Simulation summary

r2SCAN meta-GGA predicts that perovskite SmNiO3 (100) [Pnma, orthorhombic] (terminated by 2 O, with Sm beneath) has a surface energy per unit area of 1.48 J/m2. r2SCAN with HSE06 band edges predicts that substitutional Sn on the Sb site in monoclinic Na2Sb4O7 [C2/c, monoclinic] (site 8f at 0.14 0.25 0.68) has a zero-phonon energy for electron capture at a centre of charge 0 of 2.63 eV, a lattice relaxation energy for electron capture by the 0 charge state of 1.14 eV, a mean energy of the phonons coupled to electron capture by a center of charge 0 of 50 meV, a HR factor S, lower limit (e⁻ capture, charge state 0) of 22.7, a classical NMP barrier (e⁻ capture, initial charge state 0) of 0.49 eV and an emission peak energy for radiative electron capture in charge state 0 of 1.49 eV. r2SCAN+rVV10 with HSE06 band edges predicts that a Br self-interstitial in trigonal LiCaYBr6 [P-31c, trigonal] (in the growth that favours it most) has an E_f(q = +1, EF = E_VBM) of 0.91 eV, an E_f(q = 0, EF = E_VBM) of 1.89 eV and an E_f(q = -1, EF = E_VBM) of 3.95 eV. r2SCAN meta-GGA gives a neutral Cu vacancy in cubic CaCu3Rh4O12 [Im-3, cubic] (Cu-rich) (remark: Another defect let the crystal relax to a form that is 3 meV per atom lower, so the crystal may be unstable, though in a metal so small a gain may come from the sampling of k-points) a formation energy of 2.81 eV. r2SCAN with HSE06 band edges gives substitutional N on the S site in tetragonal Ag2InGaS4 [I-4, tetragonal] a zero-phonon energy for electron capture at a centre of charge 0 of 1.07 eV, a lattice relaxation energy for electron capture by the 0 charge state of 0.18 eV, a mean energy of the phonons coupled to electron capture by a center of charge 0 of 39 meV, a HR factor S, lower limit (e⁻ capture, charge state 0) of 4.7, a classical NMP barrier (e⁻ capture, initial charge state 0) of 1.07 eV and an emission peak energy for radiative electron capture in charge state 0 of 0.89 eV. r2SCAN+rVV10 predicts that trigonal Mg2Ga2Se3S2 (0001) [P-3m1, trigonal] (Se-terminated, with Ga beneath, from the bulk band edges) has an IP of 5.13 eV. r2SCAN meta-GGA gives tetragonal Y3ScAg4 (001) [P4/mmm, tetragonal] (Y-terminated, with Ag, Y and Ag beneath) a vacuum work function of 3.25 eV. r2SCAN with HSE06 band edges predicts that fischesserite Ag3AuSe2 (remark: only lower bounds) has a p-type pinning level above the valence band edge of -0.05 eV and a depth of the n-type pinning level below EC of 0.12 eV. DD-RSH-CAM gives substitutional Mg on the Ga site in cubic Ga8As7P [F-43m, cubic] (site 16e at 0.62 0.62 0.62) a (-/0) thermodynamic transition level above the valence band edge of 0.03 eV and a (-/0) thermodynamic transition level below the conduction band edge of 1.60 eV. r2SCAN with HSE06 band edges gives V on Ti's site in Bi2Ti2O7 [C2/m] a FWHM at room temperature of the luminescence from hole capture by a centre of charge 0 of 0.67 eV. r2SCAN meta-GGA gives tetragonal Tb5Tl3 (110) [I4/mcm, tetragonal] (Tb2Tl2-terminated, with 2 Tb beneath and, on the other side, terminated by 2 Tb, with Tl beneath) an average surface formation energy of 1.20 J/m2 and a half the trace of the mean surface stress tensor (tensile positive) of 0.6 N/m. r2SCAN meta-GGA gives hexagonal TbCo3B2 (0001) [P6/mmm, hexagonal] (terminated by half a plane of Co, with TbB2 beneath) a surface energy per unit area of 2.52 J/m2.